{"formula": "CaAu8Zn2", "sg": "C2/m", "xc": "DFT-r2SCAN", "absolute value of eQV_zz/h at the zinc nucleus [MHz]": 7.90, "highest Zn NQR frequency [MHz]": 2.25}
{"formula": "NiTa2Ge", "sg": "P-1", "xc": "DFT-r2SCAN", "absolute value of eQV_zz/h at the germanium nucleus [MHz]": 45.0, "highest Ge NQR frequency [MHz]": 7.45}
{"formula": "Sc3AsS2", "sg": "P-3m1", "xc": "DFT-r2SCAN", "absolute value of eQV_zz/h at the sulfur nucleus [MHz]": 1.13, "highest S NQR frequency [MHz]": 0.566}
{"formula": "NiCu3", "sg": "R-3m", "xc": "DFT-r2SCAN", "absolute value of eQV_zz/h at the copper nucleus [MHz]": 5.37, "highest Cu NQR frequency [MHz]": 2.71}
{"formula": "ZrSc", "sg": "Pmmn", "xc": "DFT-r2SCAN", "absolute value of eQV_zz/h at the zirconium nucleus [MHz]": 24.4, "highest Zr NQR frequency [MHz]": 6.96}
{"formula": "GaV2Ta", "sg": "P4/mmm", "xc": "DFT-r2SCAN", "absolute value of eQV_zz/h at the vanadium nucleus [MHz]": 5.01, "highest V NQR frequency [MHz]": 0.978, "Vzz at the Ga nucleus [×10²¹ V/m²]": 3.80, "asymmetry parameter of the electric field gradient at Ga": 0.00, "absolute value of eQV_zz/h at the gallium nucleus [MHz]": 15.7, "highest Ga NQR frequency [MHz]": 7.85}
{"formula": "CrScK2O4", "sg": "P2/m", "xc": "r2SCAN+U", "absolute value of eQV_zz/h at the chromium nucleus [MHz]": 5.10, "highest Cr NQR frequency [MHz]": 2.58}
{"formula": "AcKCs2Cl6", "sg": "P21/c", "xc": "r2SCAN+rVV10", "absolute value of eQV_zz/h at the potassium nucleus [MHz]": 0.637, "highest K NQR frequency [MHz]": 0.327, "Vzz at the Ac nucleus [×10²¹ V/m²]": 2.03, "asymmetry parameter of the electric field gradient at Ac": 0.79}
{"formula": "NiNbB2", "sg": "Pnma", "xc": "DFT-r2SCAN", "absolute value of eQV_zz/h at the nickel nucleus [MHz]": 9.53, "highest Ni NQR frequency [MHz]": 5.47}
{"formula": "SbAsS3", "sg": "Pnma", "xc": "r2SCAN+rVV10", "absolute value of eQV_zz/h at the arsenic nucleus [MHz]": 103, "highest As NQR frequency [MHz]": 51.6}
{"formula": "CdKICl2", "sg": "Cmcm", "xc": "r2SCAN+rVV10", "absolute value of eQV_zz/h at the chlorine nucleus [MHz]": 24.5, "highest Cl NQR frequency [MHz]": 12.2}
{"formula": "Cs2CuI3", "sg": "C2/c", "xc": "r2SCAN+rVV10", "absolute value of eQV_zz/h at the copper nucleus [MHz]": 47.9, "highest Cu NQR frequency [MHz]": 23.9}
{"formula": "MoMnSe4", "sg": "P-6m2", "xc": "r2SCAN+rVV10", "absolute value of eQV_zz/h at the molybdenum nucleus [MHz]": 4.16, "highest Mo NQR frequency [MHz]": 1.25}
{"formula": "Cu4PdSr2Si3", "sg": "P-4m2", "xc": "DFT-r2SCAN", "absolute value of eQV_zz/h at the palladium nucleus [MHz]": 93.7, "highest Pd NQR frequency [MHz]": 28.1}
{"formula": "ZnCdAsI", "sg": "R3m", "xc": "r2SCAN+rVV10", "absolute value of eQV_zz/h at the iodine nucleus [MHz]": 6.44, "highest I NQR frequency [MHz]": 1.93}
{"formula": "C14H12ClN3OS", "sg": "P-1", "xc": "r2SCAN+rVV10", "absolute value of eQV_zz/h at the sulfur nucleus [MHz]": 34.1, "highest S NQR frequency [MHz]": 19.2, "Vzz at the Cl nucleus [×10²¹ V/m²]": 34.3, "asymmetry parameter of the electric field gradient at Cl": 0.13, "absolute value of eQV_zz/h at the chlorine nucleus [MHz]": 67.8, "highest Cl NQR frequency [MHz]": 34.0}
{"formula": "Pd2TiSi", "sg": "Cmcm", "xc": "DFT-r2SCAN", "absolute value of eQV_zz/h at the titanium nucleus [MHz]": 14.3, "highest Ti NQR frequency [MHz]": 3.07, "Vzz at the Si nucleus [×10²¹ V/m²]": -0.19, "asymmetry parameter of the electric field gradient at Si": 0.43}
{"formula": "Ir3MgCa2", "sg": "P63/mmc", "xc": "DFT-r2SCAN", "absolute value of eQV_zz/h at the magnesium nucleus [MHz]": 15.2, "highest Mg NQR frequency [MHz]": 4.56}
{"formula": "Fe2LaSrO6", "sg": "P21/m", "xc": "r2SCAN+U", "absolute value of eQV_zz/h at the lanthanum nucleus [MHz]": 36.1, "highest La NQR frequency [MHz]": 7.61}
{"formula": "MgNiAl4", "sg": "Cmcm", "xc": "DFT-r2SCAN", "absolute value of eQV_zz/h at the nickel nucleus [MHz]": 5.94, "highest Ni NQR frequency [MHz]": 2.97}
{"formula": "InZnNi6", "sg": "P4/mmm", "xc": "DFT-r2SCAN", "absolute value of eQV_zz/h at the indium nucleus [MHz]": 47.3, "highest In NQR frequency [MHz]": 7.88}
{"formula": "U2BiN2", "sg": "I4/mmm", "xc": "DFT-r2SCAN", "absolute value of eQV_zz/h at the nitrogen nucleus [MHz]": 0.169, "highest N NQR frequency [MHz]": 0.166}
{"formula": "TiLaKO4", "sg": "P4/nmm", "xc": "DFT-r2SCAN", "absolute value of eQV_zz/h at the lanthanum nucleus [MHz]": 76.2, "highest La NQR frequency [MHz]": 16.3, "Vzz at the Ti nucleus [×10²¹ V/m²]": 1.19, "asymmetry parameter of the electric field gradient at Ti": 0.00, "absolute value of eQV_zz/h at the titanium nucleus [MHz]": 7.11, "highest Ti NQR frequency [MHz]": 1.52}
{"formula": "AlZnSr4", "sg": "P4/mmm", "xc": "DFT-r2SCAN", "absolute value of eQV_zz/h at the aluminum nucleus [MHz]": 4.29, "highest Al NQR frequency [MHz]": 1.29}